DFT results

Formula	Symmetry	System	Method	Result
MnZnCd2In3	C2/m	-	r2SCAN meta-GGA	ρ$_{calc}$ 7.347 g/cc; mean NN distance 3.002 Å; a-axis length 10.30 Å; unit cell dimension b 6.179 Å; c-axis lattice parameter 6.011 Å; angle β between the conventional lattice vectors a and c 125.4 degrees
CrNi$_{6}$Sn	P4/mmm	+1% uniaxial deformation along [001]	DFT (PBEsol)	a-axis length 3.578 Å; c-axis lattice parameter 7.226 Å; ρ$_{calc}$ 9.388 g/cc; mean NN distance 2.473 Å; distance from nickel to the closest atom in its first coordination shell 2.454 Å; distance from nickel to the furthest atom in its first coordination sphere 2.634 Å